First-principles data

At the r2SCAN+rVV10 level, In3AsSe2 in P3m1 shows an enthalpy of formation of -0.5 eV atom⁻¹.
At the r2SCAN level, cadmium zinc telluride (CdZn4Te5) in P3m1 shows an ε_∞ (r2SCAN) of 7.62.
According to r2SCAN, Ca2Hf3C3O2 in I4/mmm has an enthalpy of formation of -1.8 eV atom⁻¹.
At the r2SCAN level, intermetallic Pt7Ag9Ga2 in P3m1 shows a bulk modulus of 141 GPa.
At the r2SCAN level, Ti2InBi in P4/nmm shows an enthalpy of formation of 0.0 eV atom⁻¹.
According to r2SCAN, an intermetallic Pt3Au3Zn2Al4(01-14) slab in P-3m1 has a surface energy σ of 0.9 J/m2.
At the r2SCAN level, intermetallic YHf2Au7 in P4/nmm shows a cell volume per atom of 19 Å^3/atom.
At the r2SCAN level, AlB2-type VB2 in P6/mmm shows a mass density of 5.18 g cm⁻³, an energy relative to the most stable decomposition products of -61 meV atom⁻¹, an energy of cohesion of 6.46 eV atom⁻¹ and a DOS(E_F) of 0.39 per eV per atom. When it is measured, the density is 5.1 g/cm³ (hexagonal, X-ray) and the cohesive energy is 438.2 kcal/mol (derived from the formation enthalpy).
According to a learned potential, on a structure that the potential relaxed and DFT didn't, cobalt silver germanide (Co10Ag14Ge3) in P-3 has a MLIP-relaxed volume (no DFT relaxation) of 14.47 Å^3/atom, a formation energy from a machine-learning potential on its own relaxed structure without DFT relaxation of 0.063 eV atom⁻¹ and an energy relative to competing phases from a machine-learning potential, on a geometry optimized with the potential but not with DFT of 121 meV atom⁻¹.
According to r2SCAN+rVV10, Ni5Zn3GaAs in R3m has a magnetization M of 0.0 μB/atom.
At the r2SCAN level, Sn(AsO4)(OH)·H2O in P-1 shows a mass density of 3.81 g cm⁻³, an energy relative to the most stable decomposition products of 19 meV atom⁻¹ and an energy of cohesion of 4.08 eV atom⁻¹.
According to r2SCAN, lanthanum vanadium oxide (LaVO3) in Pnma has a bulk modulus of 180 GPa.
At the r2SCAN level, CsBaCaH3S in P4/nmm shows a bulk modulus of 16 GPa.
At the HSE06 level, magnesium nickel titanium oxide (MgNiTi4O10) in Pmma shows a cell volume per atom of 11 Å^3/atom.
At the HSE06 level, AgB3O5 in P2_12_12 shows a cell volume per atom of 10 Å^3/atom.
According to r2SCAN, Mo3CP in Cmcm has a cell volume per atom of 13 Å^3/atom.